{"compound": "orthorhombic YGeSbO5", "space_group": "Pbca", "method": "r²SCAN", "formation energy per atom [eV per atom]": -2.40}
{"compound": "tetragonal CuAsO4", "space_group": "I4_1md", "method": "r²SCAN", "formation energy per atom [eV per atom]": -0.95}
{"compound": "monoclinic Na2O2Cl", "space_group": "C2/m", "method": "r²SCAN", "formation energy per atom [eV per atom]": -1.34}
{"compound": "orthorhombic La-Mg-Au-Zn compound LaMgAuZn2", "space_group": "Imm2", "method": "r²SCAN", "formation energy per atom [eV per atom]": -0.49}
{"compound": "orthorhombic palladium bismuth telluride (Pd2Bi2Te)", "space_group": "Cmc2_1", "method": "r²SCAN", "formation energy per atom [eV per atom]": -0.24}
{"compound": "rhombohedral strontium gold oxide (Sr4AuO6)", "space_group": "R-3c", "method": "r²SCAN", "formation energy per atom [eV per atom]": -2.22}
{"compound": "trigonal lithium thallium plutonium chloride (LiTlPuCl6)", "space_group": "P-31c", "method": "r²SCAN+rVV10", "formation energy per atom [eV per atom]": -1.93}
{"compound": "tetragonal indium bismuth telluride (In4BiTe2)", "space_group": "I4_1/amd", "method": "r²SCAN+rVV10", "formation energy per atom [eV per atom]": -0.14}